## amorphous InGaZnO4, O atom (bonded to 3 In; 3.15 Å from the defect) at an O vacancy holding one H (charge +1; as H on metal; the missing O was bonded to 3 In and 1 Zn; nearest metals Zn at 2.1 Å, In at 2.1 Å, In at 2.6 Å, In at 2.8 Å and Ga at 3.0 Å)
HSE06 on r2SCAN geometries results
remark: such values missed their lab check; a learned potential made the glass; the structure isn't a minimum in HSE06
quadrupole coupling C_Q of ¹⁷O: 6.00 MHz